First-principles data

Q: What does GLLB-SC give for K2CuBiBr6 (Fm-3m) (at 4 GPa)?
A: The electron band mass is 0.28 m0.

Task: estimate the DFT (PBEsol) result for trigonal CsNaSeO₄ (P-3m1, No. 164).
Answer: electron band mass 0.50 m0